Calculated properties

Compound  Case  Method  Remark  Enthalpy change from the free reactants at 298 K [kJ/mol]
intermediate in the gas-phase ligand-exchange reaction Ti(CH$_{3}$)Cl$_{3}$ + Al(CH$_{3}$)$_{3}$ → Ti(CH$_{3}$)$_{2}$Cl$_{2}$ + Al(CH$_{3}$)$_{2}$Cl  singlet state, old and new bonds both present  r2SCAN-D4//ωB97X-D3(BJ)  not checked against measurements  -27.2
the reactant complex of the gas-phase protolysis HfF4 + CH3OH → Hf(CH3O)F3 + HF  singlet  PW6B95-D3(BJ)//ωB97X-D3(BJ)  not checked against measurements  -82.4
the product complex of the gas-phase protolysis NbF5 + HCl → NbClF4 + HF  singlet  PBE0-D3(BJ)//ωB97X-D3(BJ)  not checked against measurements  0.4
precursor complex in the gas-phase ligand metathesis of ZrF$_{4}$ with Zn(C$_{2}$H$_{5}$)$_{2}$ giving Zr(C$_{2}$H$_{5}$)F$_{3}$ and Zn(C$_{2}$H$_{5}$)F  spin multiplicity 1  ωB97M-V//ωB97X-D3(BJ)  not checked against measurements  -19.6
reactant complex of the gas-phase abstraction Ru(PhEt)(chd) + H → Ru(cyclo[C(CH2CH2)CHCHCHCHCH])(chd) + H2  doublet; PhEt: ethylbenzene, chd: 1,3-cyclohexadiene  PW6B95-D3(BJ)//ωB97X-D3(BJ)  not checked against measurements  -1.8
intermediate in the gas-phase ligand-exchange reaction TaBr$_{5}$ + BH$_{3}$ → TaHBr$_{4}$ + BH$_{2}$Br  singlet state, old and new bonds both present  PBE0-D3(BJ)//ωB97X-D3(BJ)  not checked against measurements  -88.4
the product complex of the gas-phase ligand exchange TaF5 + Al(CH3)2Cl → TaClF4 + Al(CH3)2F  singlet  PW6B95-D3(BJ)//ωB97X-D3(BJ)  not checked against measurements  -142.7
product complex of the gas-phase reaction Si(CH3)2(N(CH3)2)2 + SiH(OSiH3)3 → SiH(CH3)2(N(CH3)2) + Si(OSiH3)3(N(CH3)2)  singlet; second reactant: a molecular model of a hydride; surface modeled: silica  PBE0-D3(BJ)//ωB97X-D3(BJ)  not checked against measurements  -35.0
reactant complex of the gas-phase reaction Ru(C2H5)Cp(CO)2 + cyclo[OSiH2OSiH2OSiH2OSiH2] → Ru(OSiH2OSiH2OSiH2OSiH2CH2CH3)Cp(CO)2  singlet; second reactant: a molecular model of a siloxane ring of four Si; surface modeled: silica  PBE0-D3(BJ)//ωB97X-D3(BJ)  not checked against measurements  -26.3
product complex of the gas-phase ligand exchange Rh(Me-amd)(CO)2 + AlH3 → RhH(CO)2 + AlH2(Me-amd)  singlet; Me-amd: N,N'-dimethylacetamidinate  PW6B95-D3(BJ)//ωB97X-D3(BJ)  not checked against measurements  -251.8
precursor complex in the gas-phase ligand metathesis of GaF$_{3}$ with SiH$_{2}$Cl$_{2}$ giving GaClF$_{2}$ and SiH$_{2}$ClF  spin multiplicity 1  PW6B95-D3(BJ)//ωB97X-D3(BJ)  not checked against measurements  -54.4
reactant complex of the gas-phase protolysis WH2Cp2 + HCl → WHCp2Cl + H2  spin multiplicity 1  r2SCAN-D4//ωB97X-D3(BJ)  not checked against measurements  -37.3
gas-phase encounter complex of MoO$_{2}$Br$_{2}$ and SiH$_{3}$OH leading to MoO$_{2}$(OSiH$_{3}$)Br and HBr  singlet; second reactant: a molecular model of a lone silanol, in its smallest model; surface modeled: silica  ωB97M-V//ωB97X-D3(BJ)  not checked against measurements  -34.7
the reactant complex of the gas-phase abstraction RhCl3 + CH3 → RhCl2 + CH3Cl  doublet  PBE0-D3(BJ)//ωB97X-D3(BJ)  not checked against measurements; a ground state's spin is unsure  -220.2
gas-phase reactant complex for MoOF$_{4}$ + SiH(NH$_{2}$)$_{3}$ → MoH(OSi(NH$_{2}$)$_{3}$)F$_{4}$  singlet; second reactant: a molecular model of a hydride on nitride; surface modeled: silicon nitride  r2SCAN-D4//ωB97X-D3(BJ)  not checked against measurements  -59.8
post-reaction complex of the gas-phase protolysis Pt(CH$_{2}$CHCH$_{2}$)$_{2}$ + HCl → Pt(CH$_{2}$CHCH$_{2}$)Cl + CH$_{3}$CHCH$_{2}$  spin multiplicity 1  r2SCAN-D4//ωB97X-D3(BJ)  not checked against measurements  -119.7
the reactant complex of the gas-phase protolysis Al(CH3)2Cl + HCOOH → Al(HCOO)(CH3)2 + HCl  singlet  r2SCAN-D4//ωB97X-D3(BJ)  not checked against measurements  -118.5
reactant complex of the gas-phase reaction Ru(C2H5)Cp(CO)2 + HOSiH2OSiH2OH → Ru(OSiH2OSiH2OH)Cp(CO)2 + C2H6  singlet; second reactant: a molecular model of a pair of neighbouring silanols; surface modeled: silica  PW6B95-D3(BJ)//ωB97X-D3(BJ)  not checked against measurements  -28.1
the reactant complex of the gas-phase protolysis RhCl(CO)2 + CH3OH → Rh(CH3O)(CO)2 + HCl  singlet  PBE0-D3(BJ)//ωB97X-D3(BJ)  not checked against measurements  -113.1
intermediate of the gas-phase ligand exchange Mo(CH2CHCH2)Cp(CO)2 + AlH3 → MoH(CH2CHCH2)(CO)2 + AlH2Cp  singlet state, old and new bonds both present  ωB97M-V//ωB97X-D3(BJ)  not checked against measurements  -25.3
reactant complex (RC) for the abstraction AlCl₃(g) + CH₃(g) → AlCl₂(g) + CH₃Cl(g)  spin multiplicity 2  PBE0-D3(BJ)//ωB97X-D3(BJ)  not checked against measurements  -48.0
an intermediate of the gas-phase oxidative addition Rh(acac) + SiH2Cl2 → Rh(SiH2Cl)(acac)Cl  triplet, with both the old and the new bonds, off the path; acac: acetylacetonate  PBE0-D3(BJ)//ωB97X-D3(BJ)  not checked against measurements; a ground state's spin is unsure  -129.6
the reactant complex of the gas-phase abstraction Ru(cymene)(tmm) + H → Ru(cyclo[C(CH(CH3)2)CHCHC(CH2)CHCH])(tmm) + H2  doublet; cymene: p-cymene, tmm: trimethylenemethane  PBE0-D3(BJ)//ωB97X-D3(BJ)  not checked against measurements  -0.1
reactant complex of the gas-phase abstraction Ni(dmap)2 + H → Ni(CH3N(CH3)CH2C(CH3)O)(dmap) + H2  doublet; dmap: 1-dimethylamino-2-propoxide  PBE0-D3(BJ)//ωB97X-D3(BJ)  not checked against measurements  -85.7